First-principles data

r²SCAN+rVV10 gives Sr₈Pd₂P [C2/m] a ρλ along the worst axis of 49.2 ×10⁻¹⁶ Ω m². r²SCAN+rVV10 predicts that Ba4Gd2Cd3S10 [Cmc21] has a net magnetic moment μ of 0.00 μB/atom. DFT (r2SCAN) predicts that YTiNbO6 [P21/c] has a shear elastic modulus of 79.2 GPa, an elastic modulus of 205 GPa, a Poisson coefficient of 0.29, a crystal density of 5.12 g/cm^3, a bulk modulus of 160 GPa and an A^U of 0.23. DFT (r2SCAN) gives LaAg₂Al₅ [Immm] an average Bader volume of La of 23.6 Å3, an average Bader volume of Ag of 28.9 Å3 and an average Bader volume of Al of 15.0 Å3. DFT (r2SCAN) gives Mn₆Ga₅Al [Cmmm] a Vzz(Al) of -1.37 ×10²¹ V/m², a ηQ(Al) of 0.13, an Al NQCC (absolute value) of 4.85 MHz and a maximum aluminum nuclear quadrupole resonance (NQR) frequency of 1.45 MHz. r²SCAN+rVV10 predicts that K2Cd(SeCN)4·2H2O [C2/c] has an average Bader volume of Se of 32.1 Å3. r²SCAN+U gives SrNiTi(PO₄)₃ [R3] a VBM offset between the two spin channels of 0.21 eV and an energy of the other spin channel's band edge above the conduction band minimum of 2.26 eV. DFT (r2SCAN) predicts that L10 MnGa has a d ln μ/d ln V of the magnetic moment μ of 0.74 and a bulk modulus of 100 GPa. hybrid DFT (HSE06) gives TlSrInCl₆ [P3̄1c] a theoretical min. direct gap of 4.31 eV, a bandgap calculated with spin–orbit coupling (SOC) of 4.18 eV and a theoretical minimum direct band gap with spin-orbit coupling of 4.25 eV. r²SCAN+rVV10 gives the 57Fe Mössbauer spectrum of C₁₆H₁₆BFeP [P1̄] a Fe isomer shift relative to α-Fe of 0.39 mm/s, a Mössbauer quadrupole splitting of iron of 1.57 mm/s, a Vzz(Fe) of 9.42 ×10²¹ V/m² and a ηQ(Fe) of 0.13. DFT (r2SCAN) gives Zr₂MoPd [P4/mmm] an interband imaginary permittivity ε″ at 3 eV of 19 and an interband imaginary permittivity ε″ at 5 eV of 11. r²SCAN+rVV10 shifted to the HSE06 gap predicts that RbErZnTe3 [Cmcm] has a long-wavelength refractive index of 2.55, an electronic contribution to the dielectric constant of 6.50, a n(589 nm) of 2.82, a zero-frequency electronic birefringence Δn(0) of 0.169, a birefringence (λ = 589 nm) of 0.302 and a direct-transition absorption onset at α = 1 × 10⁴ cm⁻¹ of 2.30 eV.